{"formula": "Ga3PAs2", "sg": "P3m1", "case": "C on the P site (C_P), 1-in-4 replacement", "xc": "PET-OMat-S+D3(BJ) (machine-learned potential)", "substitution energy [eV]": 2.6}